Simulation summary

## alpha-AgGaO2 [R-3m]
DFT-r2SCAN results
remark: doubtful
hole conductivity effective mass (directional harmonic mean): 0.716 m₀